Simulation summary

monoclinic zirconium oxide (#14), niobium at the zirconium position neighboring a fluorine interstitial (Nb(Zr)–F(i)), charge -1, spin 1/2, about C1 symmetry, nucleus: Nb with 7 O at 1.97 to 2.39 Å, part of the defect and with the most spin
functional: DD-PBE0 on HSE06 geometries
remark: not checked against measurements; the sign means little, as η is near 1
⁹³Nb NQCC: -73.2 MHz